| Compound | System | Method | Remark | Shortest Si-Cu distance from the solute [Å] | Shortest Si-Al distance from the solute [Å] | Bader charge of the Si solute [e] | Voronoi volume of the Si solute [Å³] |
|---|---|---|---|---|---|---|---|
| Al-site Si at the symmetric tilt grain boundary with (101) boundary plane and [010] tilt axis in θ-CuAl2 | optimal segregation site, A = 0.92 nm² per solute atom | r2SCAN meta-GGA | a lower structure of the clean boundary exists | 2.48 | 2.53 | -0.72 | 15.3 |